Simulation summary

Q: What does r2SCAN+rVV10 and r2SCAN give for Sb2TeSe2 (space group R3m)?
A: The directionally averaged high-frequency permittivity is 25.88.

Q: What does DFT-r2SCAN give for CaZn3O4 (space group Amm2)?
A: The directionally averaged high-frequency permittivity is 4.17.